GaN, Ni_i, charge +2, spin 1, about C3v symmetry, nucleus: Ga with 4 N at 1.91 to 2.01 Å and 1 Ni at 2.63 Å, 2.63 Å from the atom with the most spin, mean of 3 alike; HSE06 (remark: the isotropic part lacks core polarization); ⁶⁹Ga principal hyperfine coupling constant (smallest in magnitude) -3.34 MHz; ⁶⁹Ga A-tensor eigenvalue of intermediate magnitude -5.67 MHz; principal value of A(⁶⁹Ga) with the greatest magnitude -5.93 MHz
water-induced Ge–H bond rupture in Ge(SiH3)3–H, a cluster model for SiGe, in aqueous solution, 3 further explicit waters, in pure water, direct path with no adduct; ωB97M-V/SMD//B3LYP-D4 (remark: this method missed its lab check; ωB97M-V's barriers for Ge and SiGe are far above those from measured etch rates); gas-phase electronic energy component of the Gibbs free energy of activation at 25 °C 255.2 kJ mol⁻¹; continuum solvation correction ΔΔG_solv to the free-energy barrier at 25 °C -91.8 kJ mol⁻¹; ZPE contribution to ΔG‡ at 25 °C -8.6 kJ mol⁻¹; ΔH‡_thermal (25 °C, excl. ZPE) 1.7 kJ mol⁻¹; entropy term (-TΔS) of the free energy barrier at 25 °C 40.1 kJ mol⁻¹
OH-terminated amorphous SiO2 (4.1 OH nm⁻²), tricarbonyl(trimethylenemethane)ruthenium adsorbed on a full inhibitor layer of butyl(dimethylamino)dimethylsilane (bound by SiMe2(nBu)(NMe2) + H* → SiC6H15* + C2H7N; 2.1 per nm²), less one molecule per cell,, 1.45 nm² cell; transition-state theory on rev-vdW-DF2//r2SCAN+rVV10 (remark: not checked against measurements; one patch of a glass that a learned potential made; the slab has a lower form; with estimated vibrations); log10[k_des,mol (s⁻¹)] at 150 °C 12.1
CrB-type ScSi in Cmcm, (101) top surface, current along [10-1], single crystal with fully diffuse surfaces; r2SCAN + a Boltzmann size-effect model (remark: not checked against measurements; its bulk resistivity comes from a calculation that missed its lab check); electrical resistivity as a 5 nm thin film at 295 K 59.1 μΩ-cm; electrical resistivity as a 10 nm thin film at 295 K 45.2 μΩ-cm; electrical resistivity as a 20 nm thin film at 295 K 37.5 μΩ-cm
the aqueous cleavage of the Si-N bond of Si(NHSiH3)2(NH2)-NH2 (a cluster model of silicon nitride) by acid hydrolysis with H3O⁺, 3 further explicit waters, etchant at 1 mol/L, an alternative to the lowest path found, associative path; LC-ωPBE-D3(BJ)/SMD//B3LYP-D4 (remark: this method missed its lab check; ωB97M-V's Si-N barriers are far below those from measured etch rates); ΔG‡ at 25 °C (maximum rise in G from the reactants or any prior minimum) 25.6 kJ mol⁻¹
amorphous InGaZnO4 of low density (4.75 g/cm³), Ga atom (bonded to 5 O at 1.90 to 2.17 Å), defect-free, quenched sample 5; r2SCAN with semicore states (remark: such values missed their lab check; a learned potential made the glass); ⁷¹Ga C_Q -17.2 MHz
gas-phase ion-pair formation e⁻ + pyrrolidine → NC4H8⁺ (rearranged) + H⁻ + e⁻; ωB97M-V//ωB97X-D3(BJ) (remark: not checked against measurements); thermochemical onset at 0 K 8.26 eV
CH2CHCH adsorbed at the Si-terminated (011) face of MnP-structured RhSi, with axes b < a < c; rev-vdW-DF2; q_Bader(ads) -1.27 e; work function change upon adsorption at one adsorbate per 1.58 nm² -0.20 eV; highest harmonic wavenumber of the adsorbate 3042 1/cm
amorphous In-Zn oxide (In:Zn = 2:1), O atom (neighbours Zn at 1.93 Å (which has 4 O), In at 2.10 Å (5 O), In at 2.11 Å (4 O); 2.45 Å from the defect) at interstitial H (charge -1; as H on metal; nearest metals Zn at 1.7 Å, In at 2.0 Å, Zn at 2.7 Å, In at 2.8 Å and In at 3.2 Å); HSE06 on r2SCAN geometries (remark: such values missed their lab check; a learned potential made the glass; usually not the lowest form at this charge); ¹⁷O quadrupole coupling C_Q (eQV_zz/h) 5.41 MHz; electric field gradient asymmetry parameter 0.51
a-Si3N4 surface bearing 4.3 NH2 groups and 4.3 NH groups per nm², reaction N-H* + Ru(EtCp)2 → N-Ru(EtCp)* + EtCpH (Ru(EtCp)2 = bis(ethylcyclopentadienyl)ruthenium) at a full inhibitor layer of methanesulfonic acid (bound by MeSO3H + NH2* → CH3SO3* + NH3; 3.4 per nm²), 1.16 nm² cell, gas at 10 Pa; transition-state theory on HSE06-D3(BJ)//r2SCAN+rVV10 (remark: not checked against measurements; a higher saddle may lie on the way; its edge-sharing tetrahedra may be unusually reactive; one patch of a glass that a learned potential made; the slab has a lower form; with estimated vibrations); log10 of the site-normalized net reaction rate in s⁻¹ at 150 °C, with competing channels neglected -45.2; log10 of the site-normalized net reaction rate in s⁻¹ at 250 °C, with competing channels neglected -36.9; log10 of the site-normalized net reaction rate in s⁻¹ at 350 °C, with competing channels neglected -31.2
Ti5Si3 in P63/mcm, #193, one O atom captured by the Si monovacancy, O next to 3 Ti, including the vacancy's formation, O taken from H2O with release of H2, removed Si referred to the pure element; RPBE on rescaled r2SCAN geometries (remark: not checked against measurements; a site further from the vacancy may bind it more); heat of solution without zero-point correction 1.87 eV; ΔE_sol (with r2SCAN ZPE correction) 1.64 eV
amorphous In-Ga-Zn oxide (In:Ga:Zn = 2:1:1), Ga atom (bonded to 5 O; to 4 O without the defect; 3.38 Å from the defect) at an O vacancy holding one H (charge -1; as H on metal; the missing O was bonded to 2 In and 2 Zn; nearest metals Zn at 1.5 Å, Zn at 2.1 Å, In at 2.5 Å, In at 2.5 Å and In at 2.9 Å); HSE06 on r2SCAN geometries (remark: such values missed their lab check; a learned potential made the glass; it may ionize in a larger cell; metals trap two of the electrons, and in HSE06 such forms are almost never as stable as charge +1; includes a lasting rearrangement of the glass; the sign means little, as η is near 1); ⁷¹Ga C_Q -16.9 MHz